Computed values

DFT-PBE predicts that As at the Ge position in GeSi4 (space group #12) (1/6 substitution) has a lattice constant a of 6.789 angstrom, a b-axis length of 3.912 angstrom, a c of 16.03 angstrom, a doped-site bond distance d_avg, averaged over the 4 nearest neighbours of 2.445 angstrom and a volumetric strain based on volume per atom of -0.174 %.